DFT results

Crystal, Symmetry, Case, Functional, Remark, Result, measured
NbRuP, "Pnma, no. 62", isolated Zr impurity, DFT-r2SCAN, it replaces Nb, solution enthalpy at the solid solubility limit 0.00 eV; solute-induced volume change 3.3 Å³ per solute atom, -
4H-SiC, P63mc, Al on Si's site next to P on Si's site, DFT-HSE06, -, pairing energy for Fermi level at the valence band maximum (> 0 is attractive) 0.33 eV; pairing energy for Fermi level in the middle of the gap (> 0 is attractive) 0.50 eV; pairing energy for Fermi level at the conduction band minimum (> 0 is attractive) 0.50 eV; pairing energy for neutral pair from neutral constituents (> 0 is attractive) 3.47 eV, -
α-Bi2O2(SeO3), -, "V_Bi, 4c site (0.38, 0.25, 0.47), most favorable growth conditions for this defect", r²SCAN+rVV10 with HSE06 band edges, further charges may be stable, formation energy at the VBM for charge state +1 3.06 eV; formation energy at the VBM for charge state 0 3.79 eV; formation energy at the VBM for charge state -1 5.06 eV; formation energy at the VBM for charge state -3 7.53 eV, -
2H-WSe2, -, (Mo_W + O_Se) complex, DFT-r2SCAN, -, pairing energy for Mo_W[0] + O_Se[0] → (Mo_W–O_Se)[0] (> 0 is attractive) -0.06 eV, -
orthorhombic perovskite CaZrS3, -, "Eu_Ca, under the most favorable growth conditions for the defect", r²SCAN with HSE06 band edges, "Its formation energy is below zero at every Fermi level, so either the crystal takes up this defect in bulk, or a competing phase that would limit it isn't listed", formation energy at the VBM for charge state +1 -1.02 eV; formation energy at the VBM for charge state 0 -0.20 eV, -
TbRh2Si2 (103) surface, "I4/mmm, no. 139", terminated by Rh over Si, DFT-r2SCAN, -, E_surf 1.74 J/m^2, -
C5H10Ag2N4S2, "P2/c, no. 13", -, DFT-HSE06, -, calculated single-layer band gap 4.11 eV, -
Ca3Zn3Al (010) surface, "Cmcm, no. 63", terminated by 2 Ca over Zn, DFT-r2SCAN, -, E_surf 0.72 J/m^2, -
3R-TaSe2, -, -, r²SCAN+rVV10, -, hull distance 0.0 meV atom⁻¹; density 8.40 g/cm^3; formation enthalpy with spin-orbit coupling -0.941 eV atom⁻¹, density = 8.6 g/cm³ (3R)
CsCl-type ZrOs, -, -, DFT-r2SCAN, -, E_form -0.62 eV atom⁻¹, -
ScZn2 (10-11) surface, "P63/mmc, no. 194", terminated by a half-occupied layer of Zn over ScZn, DFT-r2SCAN, -, mean in-plane tensile surface stress 1.1 N/m, -
Sc2Se3, "Fddd, no. 70", "V_Se[0], 16e (0.37, 0.12, 0.12), Se-rich environment", DFT-r2SCAN, -, formation energy before geometry optimization 4.25 eV; change in net magnetic moment 0.0 Bohr magnetons, -
BaSr3Pd, Cmc21, -, r²SCAN+rVV10, -, atomic volume 47.1 Å^3/atom, -
Sr2P4O12·6H2O (001) surface, "P-1, no. 2", "terminated by H over O, H, H and O, from the bulk band edges", DFT-HSE06, -, E_vac − E_CBM 0.91 eV, -
YCo3O6, "C2/m, no. 12", "F_O, Wyckoff position 8j (0.23, 0.33, 0.69)", DFT-HSE06, -, transition level ε(+/0) measured from the VBM 2.59 eV; donor ionization energy (+/0) 1.58 eV, -
melilite-type Ba2ZnGe2O7, -, Sb_Ge, DFT-HSE06, -, transition level ε(+/0) measured from the VBM 3.23 eV; donor ionization energy (+/0) 1.81 eV; acceptor ionization energy (0/−) 3.62 eV; transition level ε(0/−) measured down from the CBM 1.41 eV, -
Lu2WO6, "P212121, no. 19", "V_Lu, 4a (0.01, 0.1, 0.47), allowed μi giving the lowest defect ΔHf", r²SCAN with HSE06 band edges, further charges may be stable, midgap formation energy 2.54 eV, -
AgCuS, "Pnma, no. 62", "N_S, under the most favorable growth conditions for the defect", r²SCAN with HSE06 band edges, -, midgap formation energy 3.05 eV, -
Zn2Sn2As3P, "C2, no. 5", "C_P, under the most favorable growth conditions for the defect", r²SCAN+rVV10 with HSE06 band edges, -, midgap formation energy 2.19 eV, -
rhombohedral Ca3SiO5, -, "V_O, 3a (0, 0, 0.94), allowed μi giving the lowest defect ΔHf", r²SCAN with HSE06 band edges, "further charges may be stable; The perfect crystal gains by a distortion that a defect or a carrier set off in another calculation, so it is probably unstable at 0 K, and these numbers are for the undistorted form", midgap formation energy -1.10 eV, -
NbPd2 (011) surface, "Immm, no. 71", terminated by Pd over Nb, DFT-r2SCAN, -, E_vac − EF 4.78 eV, -
Cd4Te2SeS, "I-42m, no. 121", F_S, r²SCAN+rVV10 with HSE06 band edges, -, transition level ε(+/−) measured from the VBM 1.22 eV; transition level ε(+/−) measured down from the CBM 0.16 eV, -
Bi7Ta3O18, P1, "Sn on Bi's site, site 1a at 0.9 0.7 0.41, in the growth that favours it most", r²SCAN with HSE06 band edges, -, midgap formation energy 1.55 eV, -
BeZnSi2As4, I-4, "C on As's site, in the growth that favours it most", r²SCAN with HSE06 band edges, -, formation energy at the VBM for charge state 0 2.46 eV; formation energy at the VBM for charge state -1 2.51 eV, -